Computed values

We ran rVV10 on hexagonal mercury monoxide (+1.5% biaxial strain in the (11-20) plane) and found that its lowest optical phonon at the zone centre (negative if imaginary) is 35.25 cm⁻¹.
When In3Al3P2Sb4 (P3m1) is calculated with r²SCAN, the lowest optical phonon at the zone centre (negative if imaginary) is 29.12 cm⁻¹.
When AuNiAg4 (P4/mmm) is calculated with MACE-MPA-0 (machine-learned potential), the lowest optical phonon at the zone centre (negative if imaginary) is 46.44 cm⁻¹.
When BaSrGaGe (Amm2) is calculated with PET-OMat-S (machine-learned potential), the lowest optical phonon at the zone centre (negative if imaginary) is 75.92 cm⁻¹.